Calculated properties

| formula | case | functional | remark | thermochemical threshold energy at 0 K [eV] |
|---|---|---|---|---|
| polar dissociation of an isolated MoClBr₂ molecule to MoClBr⁺ and Br⁻ by electron impact | - | ωB97M-V//ωB97X-D3(BJ) | not checked against measurements | 8.59 |
| gas-phase dissociative electron attachment e⁻ + thd → (CH3)3CCCHC(O)C(CH3)3⁻ + O | parent molecule: the neutral radical of the 2,2,6,6-tetramethyl-3,5-heptanedionato ligand | r2SCAN-D4//ωB97X-D3(BJ) | not checked against measurements | 4.07 |
| gas-phase ion-pair formation e⁻ + tBuF → tBu⁺ + F⁻ + e⁻ | parent molecule: tert-butyl fluoride | ωB97M-V//ωB97X-D3(BJ) | not checked against measurements | 8.26 |
| dissociative electron attachment to gas-phase IrCl₂Br₂ yielding Cl⁻ and IrClBr₂ | - | CCSD(T)//ωB97X-D3(BJ) | not checked against measurements; a ground state's spin is unsure | -1.35 |
| gas-phase dissociative electron attachment e⁻ + HtBu-amd → (CH3)2CNHC(CH3)NC(CH3)3 + CH3⁻ | parent molecule: N,N'-di-tert-butylacetamidine | ωB97M-V//ωB97X-D3(BJ) | not checked against measurements | 3.48 |
| neutral loss of SH on electron ionization of gaseous Zr(SH)₃ (products: Zr(SH)₂⁺ + SH + 2 e⁻) | - | B2GP-PLYP-D3(BJ)//ωB97X-D3(BJ) | not checked against measurements | 10.80 |
| gas-phase dissociative ionization e⁻ + Ta(NEt)F3 → Ta(NEt)F2 + F⁺ + 2 e⁻ | - | B2GP-PLYP-D3(BJ)//ωB97X-D3(BJ) | not checked against measurements | 23.87 |
| dissociative electron attachment to gas-phase MgF(NH₂) yielding F⁻ and Mg(NH₂) | - | CCSD(T)//ωB97X-D3(BJ) | not checked against measurements | 2.80 |
| gas-phase ion-pair formation e⁻ + BH2(SMe) → BH(SMe)⁺ + H⁻ + e⁻ | - | PBE0-D3(BJ)//ωB97X-D3(BJ) | not checked against measurements | 10.91 |
| O atom elimination from TeOCl₂ upon gas-phase electron capture to leave the TeCl₂⁻ anion | - | PBE0-D3(BJ)//ωB97X-D3(BJ) | not checked against measurements | 0.91 |
| gas-phase DEA channel Ru(CO)₃(py) + e⁻ → Ru(CO)₃⁻ + py | py: pyridine | B2GP-PLYP-D3(BJ)//ωB97X-D3(BJ) | not checked against measurements | -0.16 |
| the gas-phase ion-pair formation e⁻ + RhCp(thf) → RhCp⁻ + THF⁺ + e⁻ | thf: tetrahydrofuran | ωB97M-V//ωB97X-D3(BJ) | not checked against measurements | 9.47 |
| polar dissociation of an isolated AsH₂(NCO) molecule to AsH(NCO)⁺ and H⁻ by electron impact | - | PBE0-D3(BJ)//ωB97X-D3(BJ) | not checked against measurements | 10.85 |
| neutral loss of SH on electron ionization of gaseous Si(SH)₄ (products: Si(SH)₃⁺ + SH + 2 e⁻) | - | r2SCAN-D4//ωB97X-D3(BJ) | not checked against measurements | 10.27 |
| gas-phase dissociative electron attachment e⁻ + SiH2(OSiMe3) → SiH(OSiMe3) + H⁻ | - | PBE0-D3(BJ)//ωB97X-D3(BJ) | not checked against measurements | 1.92 |
| dissociative electron attachment to gas-phase AsOCl₃ yielding Cl⁻ and AsOCl₂ | - | PBE0-D3(BJ)//ωB97X-D3(BJ) | not checked against measurements | -0.73 |
| gas-phase dissociative electron attachment e⁻ + Hf(EtCp)(NMe2)2 → Hf(EtCp)(NMe2) + NMe2⁻ | - | B2GP-PLYP-D3(BJ)//ωB97X-D3(BJ) | not checked against measurements | 3.66 |
| the gas-phase dissociative electron attachment e⁻ + W(CO)4(CNMe) → W(CO)4 + CNMe⁻ (as loosely held pieces) | CNMe: methyl isocyanide | B2GP-PLYP-D3(BJ)//ωB97X-D3(BJ) | not checked against measurements | 2.45 |
| the gas-phase dissociative ionization e⁻ + ZnCl(OCH2CF3) → ZnCl + OCH2CF3⁺ (rearranged) + 2 e⁻ | - | PBE0-D3(BJ)//ωB97X-D3(BJ) | not checked against measurements | 11.46 |
| the gas-phase ion-pair formation e⁻ + WMe5 → WMe4⁺ + CH3⁻ + e⁻ | - | PBE0-D3(BJ)//ωB97X-D3(BJ) | not checked against measurements | 8.27 |
| Br atom elimination from HOBr upon gas-phase electron capture to leave the OH⁻ anion | - | CCSD(T)//ωB97X-D3(BJ) | not checked against measurements | 0.29 |
| polar dissociation of an isolated CFClI₂ molecule to CFI₂⁺ and Cl⁻ by electron impact | - | ωB97M-V//ωB97X-D3(BJ) | not checked against measurements | 7.24 |
| the gas-phase dissociative ionization e⁻ + TeCl(SH) → Te(SH) + Cl⁺ + 2 e⁻ | - | ωB97M-V//ωB97X-D3(BJ) | not checked against measurements | 15.56 |
| gas-phase ion-pair formation e⁻ + NbF4(NHMe) → NbF3(NHMe)⁺ + F⁻ + e⁻ | - | B2GP-PLYP-D3(BJ)//ωB97X-D3(BJ) | not checked against measurements | 9.11 |
| the gas-phase dissociative ionization e⁻ + BFI → BI + F⁺ + 2 e⁻ | - | PBE0-D3(BJ)//ωB97X-D3(BJ) | not checked against measurements | 23.24 |
| gas-phase ion-pair formation e⁻ + Zn(EtCp) → Zn⁺ + EtCp⁻ + e⁻ | - | r2SCAN-D4//ωB97X-D3(BJ) | not checked against measurements | 8.51 |
| gas-phase dissociative ionization e⁻ + Nb(NMe2) → Nb⁺ + NMe2 + 2 e⁻ | - | B2GP-PLYP-D3(BJ)//ωB97X-D3(BJ) | not checked against measurements; an atom's spin-orbit lowering may be too small | 10.25 |
| gas-phase dissociative electron attachment e⁻ + WO2(OEt)2 → WO2(OEt) + OEt⁻ | - | PBE0-D3(BJ)//ωB97X-D3(BJ) | not checked against measurements | 3.02 |
| gas-phase dissociative electron attachment e⁻ + Ru(NMe2) → Ru + NMe2⁻ | - | r2SCAN-D4//ωB97X-D3(BJ) | not checked against measurements; an atom's spin-orbit lowering may be too small | 1.90 |
| electron-impact polar dissociation of ClF gas to F⁻ + Cl⁺ | - | B2GP-PLYP-D3(BJ)//ωB97X-D3(BJ) | not checked against measurements | 11.96 |
| gas-phase dissociative ionization e⁻ + BMe2(CH2tBu) → BMe2⁺ + CH2tBu + 2 e⁻ | - | ωB97M-V//ωB97X-D3(BJ) | not checked against measurements | 10.19 |
| gas-phase dissociative ionization e⁻ + GeCl3(OSiMe3) → GeCl3⁺ + OSiMe3 + 2 e⁻ | - | B2GP-PLYP-D3(BJ)//ωB97X-D3(BJ) | not checked against measurements | 13.02 |